Simulation summary

Ga8P2As4BiSb (I-42m) was studied in HSE06 (remark: doubtful: it includes the strain energy of another functional's geometry), where its energy of mixing from Ga4PAs2Sb and Ga4PAs2Bi in the P-4m2 structure equals 0.608 meV/atom.